DFT results

Q: What does r2SCAN on r2SCAN+rVV10 geometries give for reacted CF2 (turned into CF3 (with F from the slab, on Si)) on α-cristobalite-type SiO₂(101) with a surface fluorine concentration of 4.9 × 10¹⁸ atoms m⁻² (surface coverage 0.61 nm⁻²) (remark: other products may be lower)?
A: The adsorption-induced vacuum level shift ΔE_vac (relative to the surface without adsorbate) is 0.09 eV.

Task: estimate the r2SCAN on r2SCAN+rVV10 geometries result for reacted SiMe3(OH) (split into C3H9OSi (on Hf) and H (on O)) on bare monoclinic HfO2(-111) (coverage 0.76 per nm²) (remark: other products may be lower).
Answer: adsorption-induced vacuum level shift ΔE_vac (relative to the surface without adsorbate) -0.35 eV

Q: What does r2SCAN on r2SCAN+rVV10 geometries give for reacted RuO4 (split into O2Ru (on Ge and Si), O (on Si) and O (on Ge and Si)) on Si0.5Ge0.5(100), with OH on each dimer's Si and H on its Ge, on alternate sides of the row (coverage 0.82 per nm²) (remark: one random arrangement of the alloy; other products may be lower)?
A: The adsorption-induced vacuum level shift ΔE_vac (relative to the surface without adsorbate) is 0.50 eV.